Calculated properties

| Compound | Space group | Case | Theory | Result |
|---|---|---|---|---|
| rhombohedral trinickel carbide | - | N_C, on 1 of 8 sublattice sites | hybrid DFT (HSE06) | average DOS within approximately ±0.4 eV of the Fermi level 0.352 states/eV per atom |
| Ta2AlC | R3m | neutral C vacancy, 28-atom cell, from the pure elements | DFT (r2SCAN) | formation energy E_f 2.34 eV |